rhombohedral Cs2WBr3Cl3 (space group #160), SL with (m, n) = (1, 1)
functional: PBEsol
remark: doubtful
near-Fermi-level density of states (DOS, window half-width ≈ 0.4 eV): 0.780 states/eV per atom